Simulation summary

## Ga$_{12}$Y$_{3}$Zn [No. 123]
DFT-r2SCAN results
electrons per atom (filled shells, Y 4d): 2.4
band centre from the Fermi level (filled shells, Y 4d): -2.70 eV
electrons per atom (filled shells, Zn 3d): 9.9
band centre from the Fermi level (filled shells, Zn 3d): -7.99 eV
electrons per atom (filled shells, Ga 4s): 1.1
band centre from the Fermi level (filled shells, Ga 4s): -6.01 eV

## rock-salt CrN [Fm-3m]
DFT-r2SCAN results
mean Bader charge (Cr): 1.61 e
mean Bader charge (N): -1.61 e

## Cu$_{6}$Ga$_{2}$Zn [No. 12]
DFT-r2SCAN results
resistivity times mean free path along worst axis: 8.54 ×10⁻¹⁶ Ω m²

## Ni3Rh2 [I4/mmm]
DFT-r2SCAN results
reflectance (450 nm): 71 %
reflectance (550 nm): 69 %
reflectance (633 nm): 74 %
reflectance (650 nm): 74 %

## CaFe$_{3}$O$_{13}$P$_{3}$ [No. 11]
r2SCAN+U results
computed least direct gap slope with log volume: -3.29 eV
log moment slope with log volume: 0.05
hydrostatic bulk modulus: 99.3 GPa

## CsKO$_{4}$Tc [No. 11]
DFT-r2SCAN results
site moments (Tc): 0.41 μB

## HfAu3 [I4/mmm]
DFT-r2SCAN results
electrons per atom (filled shells, Hf 5d): 3.1
band centre from the Fermi level (filled shells, Hf 5d): -3.26 eV
electrons per atom (filled shells, Au 5d): 9.6
band centre from the Fermi level (filled shells, Au 5d): -5.12 eV

## SrTe$_{4}$Zr [No. 63]
r2SCAN+rVV10 results
energy of formation: -1.1 eV per atom

## TlSr2MnCl8 [P2/m]
r2SCAN+U+rVV10 shifted to the HSE06 gap results
refractive index at 589 nm (at 31° from c): 1.76
refractive index at 589 nm (along b): 1.93
refractive index at 589 nm (at 33° from a): 2.07

## FrO$_{6}$TeV [No. 74]
DFT-r2SCAN results
hole mass (along a): 1.1 m_e
hole mass (along c): 5.0 m_e
hole mass (along b): 7.4 m_e

## Ga$_{3}$GeIr$_{4}$La$_{2}$ [No. 115]
DFT-r2SCAN results
reflectance (450 nm): 51 %
reflectance (550 nm): 51 %
reflectance (633 nm): 56 %
reflectance (650 nm): 57 %

## KAc2AlO5 [I4/mcm]
DFT-r2SCAN results
quadrupole coupling size (Al): 7.61 MHz
highest NQR line (Al): 2.28 MHz
field gradient Vzz (Ac): 25.1 ×10²¹ V/m²
field gradient's asymmetry (Ac): 0.28

## Ba$_{2}$Cr$_{2}$O$_{8}$Sr [No. 1]
r2SCAN+U results
elastic constant (C44): 37.4 GPa
elastic constant (C55): 38.1 GPa
elastic constant (C66): 25.6 GPa
elastic constant (C14): -8.6 GPa
elastic constant (C15): -2.9 GPa
elastic constant (C16): -0.6 GPa

## AgBaTe$_{2}$ [No. 129]
r2SCAN+rVV10 results
unscreened plasma energy of free electrons: 4.32 eV
least unscreened plasma energy over polarisations: 0.06 eV
lowest plasmon: 1.82 eV
interband onset: 1.24 eV
width of clear window above plasmon: 0.21 eV
sunlight absorbed by an opaque piece: 56 %

## MgRhPd6 [P4/mmm]
DFT-r2SCAN results
electrons per atom (filled shells, Rh 4d): 8.2
band centre from the Fermi level (filled shells, Rh 4d): -2.47 eV
electrons per atom (filled shells, Pd 4d): 9.3
band centre from the Fermi level (filled shells, Pd 4d): -2.72 eV

## monobasic potassium phosphate [No. 9]
r2SCAN + SOC results
valence spin splitting: 0.00 meV
conduction spin splitting: 0.00 meV